At the r2SCAN+U level, Ba2CeMoO6 (space group I4/m) shows an energy above the convex hull of 8 meV/atom and a D_calc of 6.54 g cm⁻³.
According to r2SCAN+rVV10, La2PZn (space group Cmcm) has an average Bader charge of La of 1.45 e, an average Bader charge of Zn of -1.10 e and an average Bader charge of P of -1.81 e.
According to hybrid DFT (HSE06), Ba2Hg3Pd7O14 (space group C2/m) has a theoretical bandgap of 0.00 eV.
At the r2SCAN shifted to the HSE06 gap level, NaGe3AsP2 (space group Pmc21) shows a theoretical absorption edge offset above Eg of 0.31 eV, a direct optical absorption onset E_onset at 10 μm⁻¹ of 2.70 eV, a direct-transition absorption coefficient α(589 nm) of 1.9 per μm and an ideal solar cell efficiency for a 0.5 μm thick absorber with direct absorption only of 18.7 %.
According to DFT (r2SCAN), Fe5NbTi4 (space group P4/mmm) has an average QTAIM atomic volume of Ti of 9.6 Å^3, an average QTAIM atomic volume of Nb of 14.1 Å^3 and an average QTAIM atomic volume of Fe of 15.7 Å^3.
At the DFT (r2SCAN) level, Au6CaPd6 (space group Immm) shows an average interband ε₂ between 800 and 2500 nm of 35.
According to r2SCAN shifted to the HSE06 gap, S3Tm2 (space group Pnma) has a long-wavelength refractive index of 2.66, an optical dielectric constant of 7.05, a 589 nm refractive index of 2.93, a long-wavelength refractive-index anisotropy of 0.067, an optical birefringence at 589 nm of 0.128 and a direct optical absorption onset E_onset at 1 μm⁻¹ of 2.10 eV.
At the DFT (r2SCAN) level, BiO11Pt4Sr4 (space group P-1) shows a ΔE to next VB (same spin) of 0.03 eV.
According to DFT (r2SCAN), In5MgY6 (space group Cmmm) has a Fermi-level DOS projected onto Y 4d orbitals (per eV per Y atom) of 0.73, a Fermi-level DOS projected onto In 5s orbitals (per eV per In atom) of 0.027 and a Fermi-level DOS projected onto In 5p orbitals (per eV per In atom) of 0.15.
At the r2SCAN+rVV10 shifted to the HSE06 gap level, Br6K2RhTl (space group R-3) shows a no(589 nm) of 2.63 and a RI at 589 nm (along c) of 2.45.
According to DFT (r2SCAN), Au2Mg6Pt (space group Immm) (remark: metallic, and in good metals electrons carry most of the heat) has a B/G ratio of 3.98, a longitudinal sound velocity vL of 3.66 km s⁻¹, a transverse sound velocity of 1.59 km s⁻¹, an average sound velocity of 1.79 km s⁻¹, a Debye characteristic temperature of 193 K and a minimum lattice thermal conductivity of 0.50 W/mK.
According to DFT (r2SCAN), Hf12Al3Sn (space group P4/mmm) has a volume of 20.5 A^3/atom.
At the r2SCAN+rVV10 level, AsLa4Se2Si (space group P2/m) shows a ρλ along the worst axis of 31.2 ×10⁻¹⁶ Ω m².
Experimentally, Au3C6CoKN6 (P312) has a density of 4.48 g/cm³ (trigonal, single crystal, measured density). At the DFT (r2SCAN) level, Au3C6CoKN6 (space group P312) shows an energy above the convex hull of 235 meV/atom, a cohesive energy (E_coh) of 5.17 eV/atom, a D_calc of 4.50 g cm⁻³ and a heat of formation with spin-orbit effects included of 0.144 eV/atom.
According to r2SCAN+rVV10, InAl2Br8 (space group C2/m) has a Néel point of 51 K, a mean-field ordering temperature of 79 K, a θCW of -87 K, a spin-wave bandwidth of 44 meV, a largest spin-wave velocity of 44 km s⁻¹ and a slowest magnon speed of 13 km s⁻¹.
At the DFT (r2SCAN) level, InPd12Y4 (space group Im-3m) shows an average Bader charge of Y of 1.79 e, an average Bader charge of Pd of -0.64 e and an average Bader charge of In of 0.49 e.